Calculations on monoclinic BaSr2CaSe4 in P2/m, No. 10 with PET-MAD-S 1.6+D3(BJ) (machine-learned potential) yield a formation energy from the elements of -2.38 eV/atom.
Calculations on tetragonal perovskite SnTiO3 in P4mm with PBEsol yield a mean atomic volume of 13.0 Å³ per atom.
Calculations on orthorhombic TaW3Rh2 in Cmmm, No. 65 with HISS yield a calculated E_g of 0.00 eV.
With r2SCAN, we obtain for tetragonal Ba2CrO4 in I4/mmm, No. 139 a minimum optical phonon frequency ω_min at the Γ point (imaginary modes negative) of 102.4 cm-1.
In the lab, TaGe2 (CrSi2 type, P6222) shows a resistivity of 35 μΩ cm (298 K). With PBEsol, we obtain for TaGe2 in Fddd a bulk resistivity at room temperature of 32.3 micro-ohm cm.
With PBEsol, we obtain for monoclinic TaMoW2 in P2/m, No. 10 a bulk resistivity at room temperature of 4.2 micro-ohm cm.
Calculations on trigonal Mg3In2 in P-3m1, No. 164 with LDA (remark: doubtful) yield an average DOS within approximately ±0.2 eV of the Fermi level of 0.385 states/eV per atom.
With PBEsol, we obtain for tetragonal RbNaMg2As2 in P4mm, No. 99 a bulk modulus B_0 of 23 GPa.